First-principles data

Compound; Case; Functional; Remark; Stable charge across the gap of Si0.75Ge0.25 [e]
Si dangling bond (backed by three Si) with added O near the interface of SiO2 on Si0.75Ge0.25(001) strained to Si; distance from interface 2 into the Si0.75Ge0.25: 0.8 Å; r²SCAN; "one site in one model; shallow levels aren't counted; a lower structure may be missing; the passivant also bonds to other atoms"; -1